{"formula": "interstitial molecular H2 in amorphous indium gallium oxide (In:Ga = 3:1)", "case": "averaged over void-adjacent sites", "xc": "HSE06 (relaxed in HSE06) + transition-state theory with r2SCAN prefactors", "remark": "a learned potential made the glass; not checked against measurements", "log₁₀(k/s⁻¹) of the lowest-barrier H2 migration hop at 100 °C, q = 0": 2.0, "log₁₀(k/s⁻¹) of the lowest-barrier H2 migration hop at 250 °C, q = 0": 5.0, "log₁₀(k/s⁻¹) of the lowest-barrier H2 migration hop at 400 °C, q = 0": 6.7}
{"formula": "O vacancy holding two H in amorphous In-Ga-Zn oxide (In:Ga:Zn = 1:2:1)", "case": "avg. over sites", "xc": "r2SCAN + transition-state theory", "remark": "a learned potential made the glass; not checked against measurements", "decimal logarithm of the per-second rate of the lowest-barrier step from two metal-bonded H to one metal-bonded H plus a hydroxyl group at 100 °C, charge 0": -1.0, "decimal logarithm of the per-second rate of the lowest-barrier step from two metal-bonded H to one metal-bonded H plus a hydroxyl group at 250 °C, charge 0": 2.9, "decimal logarithm of the per-second rate of the lowest-barrier step from two metal-bonded H to one metal-bonded H plus a hydroxyl group at 400 °C, charge 0": 5.2}
{"formula": "V_O in low-density a-InGaZnO4 (5.53 g/cm³)", "case": "avg. over sites", "xc": "r2SCAN + transition-state theory", "remark": "a learned potential made the glass; not checked against measurements", "log10 k_hop(100 °C) in s⁻¹, minimum-Em vacancy jump, vacancy charge +2": 4.2, "log10 k_hop(250 °C) in s⁻¹, minimum-Em vacancy jump, vacancy charge +2": 6.7, "log10 k_hop(400 °C) in s⁻¹, minimum-Em vacancy jump, vacancy charge +2": 8.1}
{"formula": "single hydrogen atom at an oxygen vacancy site in amorphous In-Ga-Zn oxide, cation ratio In:Ga:Zn = 3:2:1", "case": "avg. over sites", "xc": "HISS + transition-state theory with r2SCAN prefactors", "remark": "a learned potential made the glass; not checked against measurements; in r2SCAN it would probably ionise first at some sites", "log10(k/s⁻¹) of the lowest-barrier metal-to-metal H hop at 100 °C, q = +1": -9.1, "log10(k/s⁻¹) of the lowest-barrier metal-to-metal H hop at 250 °C, q = +1": -2.7, "log10(k/s⁻¹) of the lowest-barrier metal-to-metal H hop at 400 °C, q = +1": 0.3}
{"formula": "an interstitial H2 molecule in amorphous In-Zn oxide (In:Zn = 1:1)", "case": "mean over sites beside voids", "xc": "DD-PBE0 + transition-state theory with r2SCAN prefactors", "remark": "a learned potential made the glass; not checked against measurements", "log₁₀(k/s⁻¹) of the lowest-barrier H2 migration hop at 100 °C, q = 0": -2.8, "log₁₀(k/s⁻¹) of the lowest-barrier H2 migration hop at 250 °C, q = 0": 1.5, "log₁₀(k/s⁻¹) of the lowest-barrier H2 migration hop at 400 °C, q = 0": 3.9}
{"formula": "single hydrogen atom at an oxygen vacancy site in amorphous In-Ga-Zn oxide, cation ratio In:Ga:Zn = 1:4:1", "case": "avg. over sites", "xc": "DD-PBE0 + transition-state theory with r2SCAN prefactors", "remark": "a learned potential made the glass; not checked against measurements", "log10 k_hop(100 °C) in s⁻¹, minimum-Ea transfer of H from a metal cation to a lattice oxygen giving OH, charge state +1": -4.4, "log10 k_hop(250 °C) in s⁻¹, minimum-Ea transfer of H from a metal cation to a lattice oxygen giving OH, charge state +1": 0.6, "log10 k_hop(400 °C) in s⁻¹, minimum-Ea transfer of H from a metal cation to a lattice oxygen giving OH, charge state +1": 3.4}
{"formula": "O-site vacancy in 1:2 In:Ga amorphous oxide (cation atomic ratio)", "case": "avg. over sites", "xc": "HSE06 + transition-state theory with r2SCAN prefactors", "remark": "a learned potential made the glass; not checked against measurements", "log10 k_hop(100 °C) in s⁻¹, minimum-Em vacancy jump, vacancy charge +2": 3.3, "log10 k_hop(250 °C) in s⁻¹, minimum-Em vacancy jump, vacancy charge +2": 6.0, "log10 k_hop(400 °C) in s⁻¹, minimum-Em vacancy jump, vacancy charge +2": 7.6}
{"formula": "H_i in a-In-Ga-Zn-O (In:Ga:Zn = 3:1:1)", "case": "avg. over sites", "xc": "DD-PBE0 + transition-state theory with r2SCAN prefactors", "remark": "a learned potential made the glass; not checked against measurements", "lg(k/s⁻¹) of the lowest-barrier H⁺ hop to a different O at 100 °C, charge state +1": 5.6, "lg(k/s⁻¹) of the lowest-barrier H⁺ hop to a different O at 250 °C, charge state +1": 7.7, "lg(k/s⁻¹) of the lowest-barrier H⁺ hop to a different O at 400 °C, charge state +1": 8.9}
{"formula": "interstitial molecular H2 in amorphous gallium zinc oxide (Ga:Zn = 1:5)", "case": "averaged over void-adjacent sites", "xc": "HSE06 (relaxed in HSE06) + transition-state theory with r2SCAN prefactors", "remark": "a learned potential made the glass; not checked against measurements", "log₁₀(k/s⁻¹) of the lowest-barrier H2 migration hop at 100 °C, q = 0": 1.1, "log₁₀(k/s⁻¹) of the lowest-barrier H2 migration hop at 250 °C, q = 0": 4.3, "log₁₀(k/s⁻¹) of the lowest-barrier H2 migration hop at 400 °C, q = 0": 6.1}
{"formula": "O vacancy holding two H in amorphous In-Ga-Zn oxide (In:Ga:Zn = 1:3:6)", "case": "avg. over sites", "xc": "HISS + transition-state theory with r2SCAN prefactors", "remark": "a learned potential made the glass; not checked against measurements", "log10(k/s⁻¹) of the lowest-barrier metal-to-metal H hop at 100 °C, q = 0": 1.7, "log10(k/s⁻¹) of the lowest-barrier metal-to-metal H hop at 250 °C, q = 0": 4.9, "log10(k/s⁻¹) of the lowest-barrier metal-to-metal H hop at 400 °C, q = 0": 6.8}